DFT results

1. ordered AlP₀.₅As₀.₂₅Sb₀.₂₅ (Amm2, #38), (001) biaxial strain, ε = +1.5%: DFT-PBEsol theoretical Eg^dir 0.564 eV
2. Sn2GeSi7 (Imm2): TASK theoretical Eg^dir 0.486 eV